DFT results

Within DFT (PBEsol), LuY2N3 (P-3m1, no. 164) is found to have a shear modulus (Hill average) of 136.9 GPa, a Young's modulus (Hill average) of 327.1 GPa, an elastic constant C11 of 358.8 GPa, an elastic constant C12 of 86.41 GPa, an elastic constant C13 of 89.53 GPa and an elastic constant C33 of 356.8 GPa.